First-principles data

CH3C(CH)CHC(C)CH2* → CH3C(C)CHC(C)CH2* + H* on Ru(10-15) was studied in harmonic transition-state theory on r2SCAN+rVV10//rev-vdW-DF2 (remark: the same calculation in rev-vdW-DF2 missed its lab check on barriers), where its log10 of the forward rate constant in s⁻¹ at 200 °C equals 7.7, its log10 of the forward rate constant in s⁻¹ at 300 °C equals 8.7, its log10 of the forward rate constant in s⁻¹ at 400 °C equals 9.4 and its log10(k_rev/s⁻¹) at 300 °C, per site at unit coverages equals -2.1. BH2OH* → BH2* + OH* on Mo(111) was studied in harmonic transition-state theory on r2SCAN+rVV10//rev-vdW-DF2 (remark: the same calculation in rev-vdW-DF2 missed its lab check on barriers), where its log10 of the forward rate constant in s⁻¹ at 200 °C equals 9.7, its log10 of the forward rate constant in s⁻¹ at 300 °C equals 10.3, its log10 of the forward rate constant in s⁻¹ at 400 °C equals 10.8, its log10(k_rev/s⁻¹) at 300 °C, per site at unit coverages equals 4.8 and its log10 of the fraction of gas-phase collisions with the surface that lead to reaction at 300 °C equals 0.0.